Calculated properties

SnAuCa (F-43m, #216) | GGA-PBEsol | phonon-limited resistivity at 300 K along the best direction 31.79 μΩ cm | ratio of the highest to the lowest resistivity by direction 1.00 | phonon-limited resistivity at 77 K by Ziman's formula 6.55 μΩ cm | rise of the phonon-limited resistivity with temperature at 300 K 0.35 % per K | Drude lifetime of the electrons at 300 K 7.8 fs | plasma energy in PBEsol 4.44 eV
Al₂NiSc (Cmcm, #63) | GGA-PBEsol | phonon-limited resistivity at 300 K along the best direction 12.65 μΩ cm | ratio of the highest to the lowest resistivity by direction 2.14 | phonon-limited resistivity at 77 K by Ziman's formula 2.08 μΩ cm | rise of the phonon-limited resistivity with temperature at 300 K 0.39 % per K | Drude lifetime of the electrons at 300 K 17.1 fs | plasma energy in PBEsol 3.92 eV